With RPBE//rev-vdW-DF2, we obtain for cyclo[CH2CH2CH2CH2CH2]* → cyclo[CH2CH2CH2CH2CH]* + H* on Al/Rh-terminated RhAl(110) (remark: not checked against measurements) an energy of reaction with all species adsorbed separately of 0.69 eV.
Calculations on ZrO2 (Pca2₁) doped with Si at 6.25% of the cation sublattice ((111) film at -2% biaxial strain, one quasi-random Zr30Si2O64 cell) with HSE06 on r²SCAN+rVV10 geometries (remark: not checked against measurements; the polar phase is strongly distorted) yield a calculated energy gap (counting any defect levels) of 5.51 eV.
Calculations on V_O defect in amorphous In2O3 (180-atom sample no. 1) with HSE06 (relaxed in HSE06) + transition-state theory with r²SCAN prefactors (remark: a learned potential made the glass; not checked against measurements; corrected for the glass's own relaxation; a lower path may be missing) yield a defect diffusivity at 100 °C in charge state +2, as log10(D in cm²/s) of -13.4, a defect diffusivity at 200 °C in charge state +2, as log10(D in cm²/s) of -10.9, a defect diffusivity at 300 °C in charge state +2, as log10(D in cm²/s) of -9.4 and a defect diffusivity at 400 °C in charge state +2, as log10(D in cm²/s) of -8.3.
With r2SCAN meta-GGA, we obtain for RuAl (space group Pm-3m) a clamped-ion bulk modulus under uniform strain of 222 GPa.
With rev-vdW-DF2, we obtain for Nb(CH3NCH2)(ads) on NbSi2(10-12) with Si termination an adsorbate net charge from Bader charge analysis of 0.09 e, a ΔWF on adsorption, 1.53 nm² per adsorbate of -0.55 eV and a top harmonic vibrational frequency of the adsorbed species of 2989 1/cm.
With r2SCAN meta-GGA, we obtain for an O atom (bonded to 2 In and 1 Ga; 3.87 Å from the defect) at an O vacancy (charge 0; the missing O was bonded to 1 In and 2 Ga; nearest metals Ga at 1.6 Å, Ga at 1.8 Å, In at 2.2 Å, Ga at 3.2 Å and Ga at 3.5 Å) in indium gallium oxide (amorphous, 1 In per 2 Ga) (remark: not checked against measurements; a learned potential made the glass; with the core hole its sign may differ) an initial-state chemical shift of the O 1s binding energy from its mean in the defect-free film of -0.15 eV and an O 1s binding energy shift without final-state effects, relative to the same atom in the absence of the defect of -0.43 eV.
With rev-vdW-DF2, we obtain for the SiCl2SiCl3* → SiCl3* + SiCl2* step on the ScSi(010) slab with Sc and Si in its terminating layer (bulk axis order c < a < b) (remark: this method missed its lab check; a bond is so stretched that an adsorbate may be little more than its pieces; only an estimate, as no saddle converged; further bonds break past the saddle) an activation energy (Ea) relative to the adsorbed reactant state of 0.33 eV.
Calculations on La interstitial in a-Ga2O3 (charge +1, Fermi level at mid-gap, mean over cells' lowest sites) with DD-PBE0 on r²SCAN geometries (remark: not checked against measurements; a learned potential made the glass) yield a solution energy relative to an isolated La atom of -9.57 eV.
With harmonic transition-state theory on RPBE//rev-vdW-DF2, we obtain for the decomposition of the PH adsorbate to H and P adatoms on iridium (111) (remark: the saddle is mainly another motion than the bond's breaking) a log10 of the rate constant of the forward reaction in s⁻¹ at 200 °C of 9.0, a log10 of the rate constant of the forward reaction in s⁻¹ at 300 °C of 9.8, a log10 of the rate constant of the forward reaction in s⁻¹ at 400 °C of 10.3 and a log10 of the reverse rate constant in s⁻¹ at 300 °C, per site at unit coverages of 4.7.
With ωB97M-V/SMD//B3LYP-D4, we obtain for the aqueous cleavage of the Si-O bond of Si(OH)2-O in the ring Si(OH)2O(SiH2O)4 (a cluster model of SiO2) by water (helped by H3PO4) (3 further explicit waters, etchant at 1 mol/L, associative path) (remark: this method missed its lab check) a gas-phase electronic contribution to ΔG‡ at 25 °C of 50.0 kJ mol⁻¹, a continuum solvation contribution to ΔG‡ at 25 °C of -30.7 kJ mol⁻¹, a vibrational zero-point term in the activation Gibbs energy at T = 25 °C of 5.0 kJ mol⁻¹, a thermal correction to ΔH‡ at 25 °C (ZPE not included) of -3.7 kJ mol⁻¹ and a contribution of the entropy of activation to ΔG‡ at 25 °C (−TΔS‡) of 68.2 kJ mol⁻¹.
With r2SCAN meta-GGA, we obtain for N on O's site in amorphous In-Ga-Zn oxide (In:Ga:Zn = 1:1:2) (at an O site originally bonded to Ga at 1.80 Å, Ga at 1.88 Å, Zn at 1.96 Å) (remark: a learned potential made the glass; not checked against measurements, and a related check on crystals missed; the RPA puts such levels lower in energy; one site in one model) a (+/-) CTL below the CBM of 0.92 eV.
Calculations on the Sn-vacancy pair (Sn(In)–V(In)) in InGaZnO4 (space group P2/m) (Ga and Zn ordered in rows, charge -1, spin 1/2, on the In site with 6 O at a mean 2.19 Å and the In site with 6 O at a mean 2.19 Å, about C1 symmetry, nucleus: In with 6 O at 2.14 to 2.22 Å, 5.07 Å from the atom with the most spin) with PBEsol on HSE06 geometries (remark: the isotropic part lacks core polarization) yield an A_iso(¹¹⁵In) of -5.55 MHz and an axial component of the ¹¹⁵In hyperfine tensor, (A∥ − a_iso)/2 of 0.21 MHz.
With r²SCAN on r²SCAN+rVV10 geometries, we obtain for an O atom (bonded to 3 Co of the surface) of reacted N2O (split into N2 (on Co) and O (on Co)) on pristine Co(0001) (coverage 1.19 per nm²) (remark: other products may be lower) a Q_Bader of O (ground state) of -0.97 e, an atoms-in-molecules (AIM) charge on O with the core vacancy present and its charge counted of -0.71 e, a ground-state spin moment localized on O of 0.20 μB, an O local spin moment in the core-ionized state of 0.10 μB and an increase in the adsorbate's Bader electron population with the core hole (an overestimate of the charge transfer) of 0.76.
Calculations on a pair of neutral F and Pt atoms in vacuum (lowest electronic state found, head-on collision, by centre-of-mass energy) with scalar-relativistic r²SCAN (remark: not checked against measurements; lacks spin-orbit coupling, which matters here) yield a minimum interatomic separation R_min in a collision at 1 eV of 1.451 Å, a minimum interatomic separation R_min in a collision at 3 eV of 1.403 Å, a minimum interatomic separation R_min in a collision at 10 eV of 1.294 Å, a minimum interatomic separation R_min in a collision at 30 eV of 1.138 Å, a minimum interatomic separation R_min in a collision at 100 eV of 0.920 Å and a minimum interatomic separation R_min in a collision at 300 eV of 0.711 Å.
With r²SCAN+rVV10//rev-vdW-DF2, we obtain for the reaction Cu(dmap)* → Cu(CH3N(CH3)CH2CH(CH2)O)* + H* on Al-terminated θ-CuAl2(001) (dmap: 1-dimethylamino-2-propoxide) (remark: the same calculation in rev-vdW-DF2 missed its lab check) an activation energy (Ea) relative to the adsorbed reactant state of 1.64 eV.
Calculations on the gas-phase dissociative electron attachment e⁻ + Nb(NMe2) → Nb⁻ + NMe2 with CCSD(T)//ωB97X-D3(BJ) (remark: not checked against measurements; an atom's spin-orbit lowering may be too small) yield a thermochemical onset at 0 K of 2.72 eV.